DFT results

1. Ca2Ga2Al [C2/m]: r²SCAN K$_0$ 50 GPa
2. LaTiIr2Zn [I-4m2]: r²SCAN colour parameter L* 78, redness (a*) 3, CIE b* 0.00, CIELAB chroma C* 3
3. CaLa$_3$Al$_8$ [P3m1]: r²SCAN ⟨q$_{Bader}$⟩(Ca) 1.27 e, ⟨q$_{Bader}$⟩(La) 1.08 e, ⟨q$_{Bader}$⟩(Al) -0.57 e
4. LaCr$_4$Al$_8$ [I4/mmm]: r²SCAN K$_0$ 93 GPa
5. KTi2Br6 [C2/m]: HSE06 theoretical band gap 0.8 eV
6. Hf3Mn2Co7 [R-3m]: r²SCAN magnetic moment 1.2 μB per atom
7. Sn$_2$OF$_2$ [C2/m]: r²SCAN+rVV10 C$_{11}$ 61.3 GPa, C$_{12}$ 6.6 GPa, C$_{13}$ 31.6 GPa, C$_{22}$ 39.3 GPa, C$_{23}$ 9.6 GPa, C$_{33}$ 51.7 GPa
8. Sc12RhIn3 [P4/mmm]: r²SCAN theoretical band gap 0.0 eV
9. Ti3P [P42/n]: r²SCAN ⟨q$_{Bader}$⟩(Ti) 0.74 e, ⟨q$_{Bader}$⟩(P) -2.22 e
10. HfTi$_2$Ni$_4$As$_4$ [Pm]: r²SCAN main component V$_{zz}$ of the EFG tensor at Hf -9.10 ×10²¹ V/m², Hf-site field-gradient asymmetry parameter 0.22, Hf quadrupolar coupling constant C$_Q$ (absolute value) 742 MHz, Hf NQR frequency ν$_{NQR}$ (highest line) 158 MHz
11. Cs2Cu3VF12 [Cm]: r²SCAN+U magnetic moment 0.0 μB per atom
12. C$_8$H$_{10}$N$_4$ [P2$_1$/c]: r²SCAN + SOC VB spin splitting 0.00 meV, k-linear spin-splitting coefficient of the valence band 0.00 eV Å, conduction-band spin splitting Δ$_c$ 0.00 meV, spin-splitting parameter α of the conduction band 0.00 eV Å
13. Y$_2$MnGe$_2$ [C2/m]: r²SCAN (remark: metallic, and in good metals electrons carry most of the heat) bulk modulus divided by modulus of rigidity 1.33, longitudinal speed of sound 5.30 km s⁻¹, transverse acoustic velocity 3.25 km s⁻¹, mean sound speed 3.58 km s⁻¹, θ$_D$ 386 K, minimum lattice thermal conductivity 0.86 W/m·K
14. SrPdSn$_4$ [Cmcm]: r²SCAN volume per atom 26 Å³/atom
15. Cu$_2$O$_2$F [I4/mmm]: r²SCAN ⟨q$_{Bader}$⟩(Cu) 1.38 e, ⟨q$_{Bader}$⟩(O) -1.03 e, ⟨q$_{Bader}$⟩(F) -0.70 e
16. Ag3AlSe3 [P21/c]: r²SCAN+rVV10 shifted to the HSE06 gap theoretical absorption threshold measured from the band-gap energy 0.33 eV, E$_{onset}$ (direct absorption, α = 10/μm) 2.65 eV, direct contribution to the absorption coefficient at 589 nm 1.1 per μm, η$_{max}$ of an ideal 0.5 μm thick solar cell (direct transitions only) 17.3 %